Simulation summary

| Formula | System | Functional | Remark | E_B(Hf 4f7/2) (adsorbate-free surface E_vac = 0, calibrated to one experimental line) [eV] |
|---|---|---|---|---|
| fluorinated m-HfO2(-111) slab with 18.3 F atoms per nm² of surface | surface Hf atom (bonded to 3 O and 4 F, and to I of the adsorbate; 2.3 Å below the adsorbate-free surface's top heavy atom) beside intact adsorbed HfI4, coverage 0.76 per nm² | HSE06 ΔSCF on r²SCAN+rVV10 geometries | its lab check passed, but had no case like this; the surface is metastable, as it has a lower form; its calibration, in a metal, may not carry over; at best metastable, as a reacted form is lower; a bond of the surface opens; less sure, as electrons probably drifted into a level that the hole pulls down; less sure for a transition metal in a compound | 24.66 |